Computed values

Compound & Symmetry & System & Theory & Remark & Result & observed \\
\hline
CuNbO$_3$ & C2/m & - & r2SCAN meta-GGA & - & lowest optical phonon at the zone centre (negative if imaginary) 37.65 cm⁻¹ & - \\
AgSc$_2$AsSe$_2$ & I$\bar{4}$m2 & with the lattice vectors of AgGa$_2$AsSe$_2$ & BEEF-vdW & - & lowest optical phonon at the zone centre (negative if imaginary) -30.37 cm⁻¹ & - \\
V$_3$Cu$_4$ & P6/mmm & - & PET-MAD-S 1.6 (machine-learned potential) & - & lowest optical phonon at the zone centre (negative if imaginary) 57.16 cm⁻¹ & - \\
ZrGeO4 & I41/a & +1.5% biaxial strain in the (001) plane, other dimensions held & PET-MAD-S 1.6 (machine-learned potential) & - & lowest optical phonon at the zone centre (negative if imaginary) 163.5 cm⁻¹ & - \\
CsBr & P63/mmc & - & DFT (PBEsol) & - & lowest optical phonon at the zone centre (negative if imaginary) 40.38 cm⁻¹ & - \\
CoCN2 & P63/mmc & -2% biaxial strain in the (0001) plane & PET-OMAD-S (machine-learned potential) & - & lowest optical phonon at the zone centre (negative if imaginary) 97.61 cm⁻¹ & - \\
Zr$_2$TiAu & P4/mmm & - & AM05 & - & lowest optical phonon at the zone centre (negative if imaginary) 92.30 cm⁻¹ & - \\
normal spinel MgAl$_2$O$_4$ & - & - & r2SCAN meta-GGA & - & lowest optical phonon at the zone centre (negative if imaginary) 270.2 cm⁻¹; mean lattice thermal conductivity at 300 K 37.52 W/(m K); mean lattice thermal conductivity at 300 K with a single isotope of each element 38.02 W/(m K) & thermal conductivity 0.15 W/(cm K) (spinel, single crystal, 298 K) \\
Ca2NiP & Amm2 & - & DFT (PBEsol) & - & lowest optical phonon at the zone centre (negative if imaginary) 107.5 cm⁻¹; electron-phonon coupling constant λ 0.499; electrons' mean free path at 300 K 3.511 nm & - \\
Sr$_2$RhZn & Amm2 & - & PET-MAD-S 1.6 (machine-learned potential) & - & lowest optical phonon at the zone centre (negative if imaginary) 80.48 cm⁻¹ & - \\
ordered Sr$_{0.5}$Ca$_{0.5}$AuGa & P$\bar{3}$m1 & - & rev-vdW-DF2 & - & lowest optical phonon at the zone centre (negative if imaginary) 47.69 cm⁻¹ & - \\
TiNb$_2$RuN$_4$ & P$\bar{3}$m1 & - & SevenNet-0 (machine-learned potential) & - & lowest optical phonon at the zone centre (negative if imaginary) 84.83 cm⁻¹ & - \\
AgLi$_2$LaP$_2$ & P$\bar{3}$m1 & - & DFT (PBEsol) & - & lowest optical phonon at the zone centre (negative if imaginary) 65.67 cm⁻¹ & - \\
CdB$_2$PbO$_6$ & R$\bar{3}$ & ε$_{biax}$ = -1.2% in the (10$\bar{1}$0) plane & r2SCAN meta-GGA & - & lowest optical phonon at the zone centre (negative if imaginary) 115.6 cm⁻¹; mean electronic relative permittivity 4.068; long-wavelength refractive index (mean over directions) 2.017 & - \\
Mo & P6/mmm & - & EAM (force field) & doubtful: it relaxed to a cell whose proportions differ from the given one's by over 8% & lowest optical phonon at the zone centre (negative if imaginary) -91.65 cm⁻¹ & - \\
cubic BaSi$_2$ & - & +2% biaxial strain in (111), no Poisson relaxation & DFT (PBEsol) & - & lowest optical phonon at the zone centre (negative if imaginary) 51.85 cm⁻¹ & - \\
CoZnSn$_2$O$_6$ & R3 & - & HISS & - & lowest optical phonon at the zone centre (negative if imaginary) 128.1 cm⁻¹ & - \\
BaAg2GeSSe3 & P1 & -2% uniaxial strain along [100] & r2SCAN meta-GGA & - & lowest optical phonon at the zone centre (negative if imaginary) 35.64 cm⁻¹ & - \\
Pb2Hg2SeTe3 & R-3m & - & MACE-MPA-0 (machine-learned potential) & - & lowest optical phonon at the zone centre (negative if imaginary) -62.06 cm⁻¹ & - \\
LiSrP & P$\bar{6}$m2 & - & sX-LDA & - & lowest optical phonon at the zone centre (negative if imaginary) 141.3 cm⁻¹ & - \\
Sr3Sc2O5S & P4/mmm & +2.25% biaxial strain in the (001) plane & r2SCAN meta-GGA & - & lowest optical phonon at the zone centre (negative if imaginary) -39.97 cm⁻¹; mean electronic relative permittivity 4.207; long-wavelength refractive index (mean over directions) 2.051; birefringence (extraordinary less ordinary index) -0.008 & - \\
B1 HfN & - & [110], [001] shear strain component = +1.8% & PET-OMAD-S (machine-learned potential) & - & lowest optical phonon at the zone centre (negative if imaginary) 515.2 cm⁻¹ & - \\
rock salt ZnO & - & -0.5% axial strain in the [001] direction & rigid-ion Morse (force field) & - & lowest optical phonon at the zone centre (negative if imaginary) 325.4 cm⁻¹ & - \\
Ag$_4$LiI$_5$ & R$\bar{3}$m & - & GFN1-xTB (tight binding) & - & lowest optical phonon at the zone centre (negative if imaginary) 31.61 cm⁻¹ & - \\
Ti$_6$N & P$\bar{3}$1m & ε$_{biax}$ = +1.5% in the (0001) plane & GFN1-xTB (tight binding) & - & lowest optical phonon at the zone centre (negative if imaginary) 166.8 cm⁻¹ & - \\
VSi$_2$ & Fddd & ε$_{biax}$ = -1.5% in the (100) plane & SevenNet-l3i5 (machine-learned potential) & - & lowest optical phonon at the zone centre (negative if imaginary) 153.4 cm⁻¹ & - \\
AgBi$_3$O$_6$ & P2/m & - & DFT-LDA & - & lowest optical phonon at the zone centre (negative if imaginary) 65.22 cm⁻¹ & - \\
Ca3Mn2O5 & Immm & - & rigid-ion Morse (force field) & doubtful: it relaxed to a cell whose proportions differ from the given one's by over 8% & lowest optical phonon at the zone centre (negative if imaginary) -163.4 cm⁻¹ & - \\
CaCdF$_4$ & I4$_1$/amd & - & SevenNet-0 (machine-learned potential) & - & lowest optical phonon at the zone centre (negative if imaginary) -35.68 cm⁻¹ & - \\
ordered Ga$_{0.8}$Al$_{0.2}$P & Imm2 & - & r2SCAN meta-GGA & - & lowest optical phonon at the zone centre (negative if imaginary) 86.13 cm⁻¹; mean lattice thermal conductivity at 300 K 49.75 W/(m K); mean lattice thermal conductivity at 300 K with a single isotope of each element 51.27 W/(m K) & - \\
Sc2PdAl3 & R-3m & - & MACE-MPA-0 (machine-learned potential) & - & lowest optical phonon at the zone centre (negative if imaginary) 91.51 cm⁻¹ & - \\
Nb$_3$MoAl$_2$C$_2$ & P3m1 & - & PET-OMAD-S (machine-learned potential) & - & lowest optical phonon at the zone centre (negative if imaginary) 80.53 cm⁻¹ & - \\